Calculated properties

Hg2Cd3S2Te3 [Imm2, orthorhombic]
functional: Stillinger-Weber (force field)
lowest optical phonon frequency at Γ (imaginary shown as negative): 38.36 cm^-1

Ba2Cd2O2SeTe [P3m1, trigonal]
functional: r2SCAN
lowest optical phonon frequency at Γ (imaginary shown as negative): 38.64 cm^-1
direction-averaged optical dielectric constant: 5.204
direction-averaged n(0): 2.281

LaCo2Al [R-3m, rhombohedral]
functional: HSE06
lowest optical phonon frequency at Γ (imaginary shown as negative): 62.83 cm^-1

CSi3 [P2/m, monoclinic]
functional: PBEsol
lowest optical phonon frequency at Γ (imaginary shown as negative): 111.3 cm^-1

VSi [Pnma], on the lattice of TiSi
functional: HSE06
lowest optical phonon frequency at Γ (imaginary shown as negative): 160.5 cm^-1

Ge3Si7 [Imm2], -0.5% uniaxial strain along [010]
functional: Tersoff (force field)
lowest optical phonon frequency at Γ (imaginary shown as negative): 104.5 cm^-1

MgHfGa2 [P4/mmm, tetragonal]
functional: LDA
lowest optical phonon frequency at Γ (imaginary shown as negative): 132.0 cm^-1

MoPt2Ni2 [C2/m, monoclinic]
functional: PBEsol
lowest optical phonon frequency at Γ (imaginary shown as negative): 149.7 cm^-1

TaNbRuCu [P2/m, monoclinic]
functional: PBEsol
lowest optical phonon frequency at Γ (imaginary shown as negative): 98.43 cm^-1

GaIn4P2As3 [Imm2, orthorhombic], (001) in-plane biaxial strain of +1%
functional: PBEsol
lowest optical phonon frequency at Γ (imaginary shown as negative): 43.87 cm^-1

Ba4SeS2Te [Pmmm, orthorhombic]
functional: PET-MAD-S 1.6 (machine-learned potential)
lowest optical phonon frequency at Γ (imaginary shown as negative): 46.81 cm^-1

CaAg4P2 [Cmmm, orthorhombic], (001) in-plane biaxial strain of +0.8%
functional: PET-MAD-S 1.6 (machine-learned potential)
lowest optical phonon frequency at Γ (imaginary shown as negative): 63.54 cm^-1

ZnRhF6 [R-3]
functional: PBEsol
lowest optical phonon frequency at Γ (imaginary shown as negative): 126.6 cm^-1

8H-SiC [P63mc]
functional: PBEsol
lowest optical phonon frequency at Γ (imaginary shown as negative): 109.7 cm^-1
average lattice thermal conductivity at 300 K: 342.7 W/(m K)
lattice thermal conductivity κ_⊥ (normal to c) at 300 K: 386.3 W/(m K)
c-axis lattice thermal conductivity at 300 K: 255.6 W/(m K)
isotopically pure lattice thermal conductivity κ_pure at 300 K, averaged over x, y and z: 388.1 W/(m K)
measured: SiC (4H, P63mc): thermal conductivity = 4.9 W/(cm K) (298 K, high purity); SiC (6H, P63mc): thermal conductivity = 273 W/(m K) (single crystal, along c, 300 K, semi-insulating); SiC (hexagonal α, P63mc): thermal conductivity = 490 W/(m K) (single crystal, in the basal plane, 298 K)

La6Al2O [Fm-3m, cubic], uniaxial strain ∥ [110]: -0.75%
functional: MACE-MPA-0 (machine-learned potential)
lowest optical phonon frequency at Γ (imaginary shown as negative): 18.30 cm^-1

SnPbCl2I2 [P-1, triclinic]
functional: rVV10
lowest optical phonon frequency at Γ (imaginary shown as negative): 25.94 cm^-1